Calculated properties

DFT-r2SCAN predicts that ZrNbWN$_{5}$ (P2$_{1}$) has a heat of formation of -1.06 eV/atom. DFT-r2SCAN predicts that BaSrCu$_{2}$S$_{3}$ (R3m) has a heat of formation of -1.42 eV/atom.